We ran r2SCAN+SOC on a C4Hf2TaV(11-20) slab (R-3m, No. 166) (slab thickness = 6.3 Å) (remark: doubtful: it includes the strain energy of another functional's geometry) and found that its surface energy is 3.39 J/m2.
We ran GGA-PBEsol on the (100) surface of YCu2Si2 (I4/mmm) (5.9 Å film) and found that its work function is 4.28 eV.
We ran r²SCAN on a C-for-P substitution (site 1 of 2) in PSeY (Cm, No. 8) (substituted fraction x = 1/10) and found that its cell length a is 5.579 angstrom, its b lattice parameter is 17.26 angstrom, its c-axis lattice parameter is 3.871 angstrom, its ⟨d⟩ from the doped site to its 2 NNs is 1.705 angstrom and its volumetric strain based on volume per atom is 2.687 %.
We ran r2SCAN+D3(BJ) on a sheet of PH4Br (P4/nmm) (1 layer) (remark: doubtful: two programs disagree under rVV10) and found that its harmonic average of the effective mass of holes over crystal directions is 1.540 m₀.
When Al2Ru3Ta (P4/mmm, No. 123) is calculated with r2SCAN+SOC, the D(E) averaged from about 0.2 eV below to about 0.2 eV above EF is 0.328 states/eV per atom.
When a Hf4Rh5Sc(110) slab (P4/mmm, No. 123) (slab thickness = 9.2 Å) is calculated with r²SCAN, the average nearest-neighbor distance ⟨dNN⟩ is 2.696 angstrom, the slab thickness between the outermost nuclei is 7.130 angstrom and the min. internuclear distance is 2.572 angstrom.
When In3Mg4Pt4Zn (P-43m, No. 215) is calculated with SevenNet-l3i5 (machine-learned potential), the ΔEf is -0.58 eV/atom.
We ran GGA-PBEsol on AsHg2K2Sb (P3m1, No. 156) and found that its V/N is 31.6 Å³/atom.
When a neutral Al-on-Mo antisite in Mo2AlN (P63/mmc) (32-atom cell, from the pure elements) is calculated with MACE-MPA-0 (machine-learned potential), the formation enthalpy is -1.05 eV.
We ran DFT-LDA on a neutral Al-on-Sb antisite in Al4AsPSb2 (Amm2, No. 38) (cell size N_atoms = 48) and found that its total magnetization of the cell is 0.000 Bohr magnetons and its largest single-site spin moment (m_max) is 0.000 Bohr magnetons.
We ran AM05 on a K-for-Sr substitution in Ba5Ca5Sr2 (C2/m, No. 12) (substituted fraction x = 1/6) and found that its D(E) averaged from about 0.4 eV below to about 0.4 eV above EF is 1.220 states/eV per atom.
When a neutral Sn-on-Ge antisite in SnGe2SiO8 (Cmmm) (24-atom cell) is calculated with r²SCAN, the average outward displacement of the defect's nearest neighbors is 0.103 angstrom and the maximum host-atom displacement is 0.129 angstrom.
When an AgMo6(100) slab (Fmmm, No. 69) (slab thickness = 7.8 Å) is calculated with HSE12s, the work function is 3.83 eV.
We ran WC on a neutral H vacancy in KHBr2 (P63/mmc) (32-atom cell) and found that its total magnetization of the cell is 1 Bohr magnetons and its largest single-site spin moment (m_max) is 0.457 Bohr magnetons.
We ran r²SCAN on a freestanding sheet of Hf4S4Se6Zr and found that its calculated max. energy gap near EF is 1.071 eV and its calculated ε(lowest unoccupied) − ε(highest occupied) is 1.071 eV.
When the (100) surface of Cd5SSe4 (I-4m2) (6.4 Å film) is calculated with SCAN+rVV10, the ionization potential (IP) is 5.88 eV.
When a Pd-for-Ni substitution (4-fold site) in Ca2Ni3RhSb4 (C222, No. 21) (substituted fraction x = 1/9) is calculated with r²SCAN, the c-axis lattice parameter is 10.13 angstrom, the ⟨d⟩ from the doped site to its 4 NNs is 2.726 angstrom and the volumetric strain based on volume per atom is 0.774 %.
We ran r²SCAN on a sheet of Fe2Ga2S5 (P-3m1) (1 layer) (remark: not the ground state) and found that its calculated band gap is 0.39 eV.
We ran HSE on a La2Pd2Pt(100) slab (Immm, No. 71) (slab thickness = 12.4 Å) (remark: doubtful) and found that its D(E) averaged from about 0.2 eV below to about 0.2 eV above EF is 0.439 states/eV per atom.
When an Au-for-Rh substitution in Ir6RhTi (Fm-3m, No. 225) (substituted fraction x = 1/4) is calculated with HSE, the substitution energy E_sub is 1.91 eV.
When an Al3Mn4Ta(110) slab (P4/mmm, No. 123) (slab thickness = 10.6 Å) is calculated with GGA-PBEsol, the D(E) averaged from about 0.2 eV below to about 0.2 eV above EF is 0.827 states/eV per atom, the spin polarization P close to the Fermi level is -51.91 % and the largest single-site spin moment (m_max) is 2.760 Bohr magnetons.
When the neutral C vacancy in CN2O2Y2 (P63/mmc, No. 194) (cell size N_atoms = 42) is calculated with RS-DDH, the calculated ε(lowest unoccupied) − ε(highest occupied) is 3.149 eV, the total magnetization of the cell is 2 Bohr magnetons and the largest single-site spin moment (m_max) is 0.402 Bohr magnetons.
We ran r2SCAN+SOC on a Br4Cl2HfIn2(110) slab (C2/m, No. 12) (slab thickness = 11.7 Å) and found that its electron affinity is 3.67 eV.
We ran r2SCAN+rVV10 on a neutral Co-on-Pd antisite in Co2Ge2PdPt (P4mm, No. 99) (cell size N_atoms = 24) and found that its D(E) averaged from about 0.4 eV below to about 0.4 eV above EF is 0.508 states/eV per atom, its spin polarization P close to the Fermi level is -52.60 %, its total magnetization of the cell is 8.375 Bohr magnetons and its largest single-site spin moment (m_max) is 1.477 Bohr magnetons.